formula & case & theory & remark & T_min of the ALD window (scan range 50–400 °C) [°C] \\
\hline
thermal ALD of Pt on Pt(111) using Pt(CH3)2(CO)2 and H2O2 & doses: 10 Pa for 2 s then 100 Pa for 10 s, with 5 s purges & a mean-field microkinetic model on rev-vdW-DF2 (worse than guessing on published processes) & this model missed its lab check; the model has no sink for the precursor's carbon, so any that stays limits growth; saturation is unsure, as dense layers rebuild the surface; the precursor may go on decomposing, so the real window may end far lower; the film may be impure & 125 \\
thermal ALD of Ru on Ru(0001) from Ru(PF3)5, then O2, then NH3 & doses: 10 Pa for 2 s then 100 Pa for 10 s then 100 Pa for 10 s, with 5 s purges & a mean-field microkinetic model on optB88-vdW//rev-vdW-DF2 (worse than guessing on published processes) & this model missed its lab check & 350 \\